DFT results

crystal & symmetry & system & measured & theory & remark & result \\
\hline
Sn3SiGe4 & Cm & -0.5% biaxial strain in the (001) plane & - & PBE & - & energy relative to the unstrained cell 0.498 meV/atom; mean in-plane stress, positive in tension -0.495 GPa \\
Ti2WRu3 & Cmmm & -1% uniaxial strain along [100] & - & PET-MAD-S 1.6 (machine-learned potential) & - & volume 14.7 Å³ per atom \\
La2SiGeO7 & Cm & - & - & MACE-MPA-0+D3(BJ) (machine-learned potential) & - & energy of formation -3.10 eV per atom \\
AlAs6Ga3In2 & No. 8 & +3.6% shear, axes [001] and [010] & - & PBE & doubtful: it includes the strain energy of another functional's geometry & energy relative to the unstrained cell 3.919 meV/atom \\
BiKO2 & No. 166 & - & - & PBE+D3 & - & hole mass (harmonic mean over directions) 2.201 m_e \\
C5Si3Zr2 & No. 160 & - & - & PBEsol & - & hole mass (harmonic mean over directions) 1.575 m_e \\
Ti2VSe3Te3 & P3m1 & - & - & PBE+D3(BJ) & - & net moment 0.11 μB per atom \\
S8Sn2TiZr & - & two-dimensional crystal & - & LAK & - & electron affinity 5.65 eV \\
CdPb5S6 & Cmm2 & on the lattice of CdSn5S6 & - & GLLB-SC & - & calculated band gap 0.79 eV \\
fluorite-type CoSi2 & Fm-3m & -0.8% biaxial strain in the (001) plane & - & GFN1-xTB (tight binding) & - & lowest optical phonon at the zone centre (negative if imaginary) 296.1 cm⁻¹ \\
Pt2Cu3Al5 & P4/mmm & -1.5% biaxial strain in the (001) plane & - & r2SCAN & - & density of states within about 0.2 eV of the Fermi level 0.246 states/eV per atom; energy relative to the unstrained cell 2.872 meV/atom; mean in-plane stress, positive in tension -1.292 GPa \\
NbP & No. 187 & - & - & PW91 & - & density of states within about 0.2 eV of the Fermi level 0.266 states/eV per atom \\
SeTe2Zn3 & No. 12 & - & - & PET-MAD-S 1.6 (machine-learned potential) & - & volume 22.0 Å³ per atom \\
CrNaO2 & No. 12 & +3.38% shear, axes [010] and [001] & - & PBE & - & net moment 0.00 μB per atom \\
SiO2 & Cc & -3.6% uniaxial strain along [010] & unstrained SiO2 (quartz, P3121): band gap = 9.0 eV (approximate) & HSE06@PBE & - & calculated band gap 7.63 eV \\
HfN3Nb2 & No. 164 & at a pressure of 2.5 GPa & - & r2SCAN & - & density of states within about 0.2 eV of the Fermi level 0.410 states/eV per atom \\
PbSi7C8 & P3m1 & - & - & MACE-MPA-0 (machine-learned potential) & - & volume 11.5 Å³ per atom \\
CMoN2Ta2 & No. 38 & - & - & PBEsol & - & density of states within about 0.2 eV of the Fermi level 0.184 states/eV per atom \\
O4Pb2Si & No. 139 & - & - & GW (G0W0@PBE) & - & calculated band gap 1.82 eV \\
CHf3N2 & No. 10 & (100) plane strained biaxially by +3% & - & r2SCAN & - & lattice constant a 5.492 Å; lattice constant b 3.315 Å; lattice constant c 8.122 Å; density 12.93 g/cm³; mean distance to the nearest neighbour 2.267 Å; shortest distance from Hf to its first shell of neighbours 2.254 Å \\
MnO4V & No. 65 & - & - & MACE-MPA-0 (machine-learned potential) & - & lowest optical phonon at the zone centre (negative if imaginary) -233.1 cm⁻¹ \\
FeMnNaO4 & No. 74 & under uniaxial strain of +0.75% in the [001] direction & - & PET-OMat-S (machine-learned potential) & - & energy relative to the unstrained cell 0.157 meV/atom; uniaxial stress, positive in tension 0.610 GPa \\
BaEuNi4P4 & No. 12 & (100) plane strained biaxially by -1.2% & - & PBEsol & - & longest distance from P to its first shell of neighbours 2.270 Å; strain normal to the (100) plane 2.185 % \\
AlBP2 & No. 115 & +4.5% shear, axes [110] and [001] & - & PBEsol & - & energy relative to the unstrained cell 8.643 meV/atom; shear stress 3.913 GPa \\
CoSb2Te4 & - & two-dimensional crystal, +1.5% in-plane biaxial strain & - & PBE & - & calculated band gap 0.00 eV \\
InAl2Sb2As & P3m1 & - & - & r2SCAN & - & energy of formation -0.30 eV per atom \\
Pb4S2SnTe3 & No. 12 & (001) plane strained biaxially by +1% & - & PET-OMat-S (machine-learned potential) & - & energy relative to the unstrained cell 1.513 meV/atom; mean in-plane stress, positive in tension 0.760 GPa \\
Ir2PtCuAl8 & C222 & +1.2% uniaxial strain along [001] & - & MACE-MPA-0 (machine-learned potential) & - & volume 15.8 Å³ per atom \\
AlLuPdZn & No. 216 & - & - & LDA+SOC & - & density of states within about 0.2 eV of the Fermi level 0.423 states/eV per atom; mean Fermi velocity 6.199 10⁵ m/s \\
CCuNTe & No. 160 & - & - & PBEsol & - & calculated band gap 1.39 eV \\
PdSn4 & Ccce & -2.25% biaxial strain in the (100) plane & - & PBE & - & density of states within about 0.2 eV of the Fermi level 0.347 states/eV per atom; energy relative to the unstrained cell 8.042 meV/atom; mean in-plane stress, positive in tension -2.342 GPa \\
Ba2O6TaZr & No. 123 & - & - & MACE-MPA-0 (machine-learned potential) & - & elastic constant C44 64.86 GPa; Poisson's ratio (Hill average) 0.283; longitudinal speed of sound in a polycrystal 5.944 km/s; transverse speed of sound in a polycrystal 3.270 km/s; elastic Debye temperature 442.2 K \\